At the r2SCAN meta-GGA level, Mg$_{2}$Pd$_{8}$Ag (space group C2/m) shows a main component V$_{zz}$ of the EFG tensor at Mg of -0.32 ×10²¹ V/m², a quadrupole asymmetry parameter for magnesium of 0.90, a magnitude of e²qQ/h at the Mg site of 1.52 MHz, a highest nuclear quadrupole resonance frequency of magnesium of 0.409 MHz, a main component V$_{zz}$ of the EFG tensor at Ag of -0.59 ×10²¹ V/m² and a quadrupole asymmetry parameter for silver of 0.49.
At the r2SCAN meta-GGA level, UPu$_{2}$S$_{5}$ (space group Pnma) shows a magnitude of m$_{s}$(U) with SOC of 1.70 Bohr magnetons, a magnitude of m$_{s}$(Pu) with SOC of 4.63 Bohr magnetons and a total spin magnetic moment with spin-orbit coupling of 11.59 μB per formula unit.
According to r2SCAN meta-GGA, Sr2CaTaO6 (space group C2/m) has a ρλ product along the least favorable axis of 79.1 ×10⁻¹⁶ Ω m² and a transport spin polarization of -100 %.
According to r2SCAN meta-GGA, Sr2Ag4In3Ga (space group P-4m2) has an unscreened free-carrier plasma energy ħω_p of 5.53 eV, a lowest principal unscreened plasma frequency of 4.29 eV, a lowest plasmon energy of 9.78 eV, a −ε$_{1}$/ε$_{2}$ at 633 nm of 1.7, a solar absorptance of an opaque sample of 25 % and a visible transmittance T$_{vis}$ at a film thickness of 10 nm of 43 %.
At the r2SCAN meta-GGA level, Y$_{6}$GaS$_{4}$ (space group Cmcm) shows a shortest Y–S distance of 2.71 angstrom and a shortest Y–Ga distance of 2.95 angstrom.
At the r2SCAN+rVV10 level, NaBa$_{3}$SbS$_{6}$ (space group R$\bar{3}$c) shows a Ba 5p orbital occupancy per atom of 6.0, an occupied Ba 5p band center relative to the valence band maximum of -11.84 eV, a Sb 5s orbital occupancy per atom of 1.4, an occupied Sb 5s band center relative to the valence band maximum of -10.02 eV, a Sb 5p orbital occupancy per atom of 2.5 and a S 3p orbital occupancy per atom of 5.1.
According to HSE06 hybrid DFT, NaZn$_{2}$InTe$_{4}$ (space group I$\bar{4}$2m) has a computed E$_{gap}$ of 1.9 eV.
According to r2SCAN meta-GGA, Rb2NpF7 (space group C2/c) has a site-resolved magnetic moment (Np) of 1.78 Bohr magnetons.